DFT results

[GGA-PBEsol] ordered CaHf0.5Zr0.5O3 [P4/mmm], at the lattice parameters of Sr2HfZrO6 (remark: doubtful): hole mass (harmonic mean over directions) = 1.307 m_e
[PBEsol+U] zinc metatitanate (ZnTiO3) [Imma]: hole mass (harmonic mean over directions) = 1.130 m_e
[GGA-PBEsol] KBiSn2O6 [Amm2]: hole mass (harmonic mean over directions) = 1.545 m_e
[r²SCAN] Na2Hf3Cl8 [R3m]: hole mass (harmonic mean over directions) = 1.990 m_e
[GGA-PBE] ordered CuAl0.5Ga0.5O2 [P-3m1] (remark: doubtful): hole mass (harmonic mean over directions) = 3.411 m_e
[r²SCAN] ordered Ga0.25Al0.75P [Cc]: hole mass (harmonic mean over directions) = 0.326 m_e
[LDA+U] SnSiO4 [P63]: hole mass (harmonic mean over directions) = 2.683 m_e
[revTPSS] ordered Sn0.5Ge0.25Si0.25O2 [Pm]: hole mass (harmonic mean over directions) = 1.507 m_e